At the PET-OMAD-S (machine-learned potential) level, HfZrSi2 in Pmc21 shows a total energy with respect to the Pmn21-ordered phase of 1.556 meV/atom. According to rev-vdW-DF2, Sn2SSe in P21/c has a total energy with respect to the Pmn21-ordered phase of 1.337 meV/atom. According to rigid-ion Morse (force field), ordered Ge0.5Si0.5O2 in P2_1/c has a total energy with respect to the Pmn21-ordered phase of -0.154 meV/atom.